Computed values

Task: estimate the transition-state theory on r2SCAN+rVV10 (no better than guessing on published processes) result for the initial uptake of (1,3-cyclohexadiene)(p-cymene)ruthenium after the inhibitor bis(dimethylamino)dimethylsilane (100 Pa; a layer with a one-molecule gap in each cell wherever it stays) on clean Ru(0001) surface versus an a-SiO2 surface with 4.1 OH groups per nm² (precursor at 10 Pa) (remark: this method missed its lab check on sticking probabilities; first steps on ideal surfaces, not a film's selectivity; one patch of a glass that a learned potential made; the limits are for a further step that takes 1 s or no time; the slab has a lower form; this approach missed its lab check on selectivity; uptake on Ru(0001) is rough; uptake on SiO2 is rough).
Answer: lower limit of log_10[R_uptake(Ru(0001))/R_uptake(SiO2)] at 150 °C 6.5, lower limit of log_10[R_uptake(Ru(0001))/R_uptake(SiO2)] at 250 °C 5.4, lower limit of log_10[R_uptake(Ru(0001))/R_uptake(SiO2)] at 350 °C 4.7, upper end of the range of log10(rate on Ru(0001) / rate on SiO2) for uptake at 150 °C 18.7, upper end of the range of log10(rate on Ru(0001) / rate on SiO2) for uptake at 250 °C 16.6 and upper end of the range of log10(rate on Ru(0001) / rate on SiO2) for uptake at 350 °C 16.2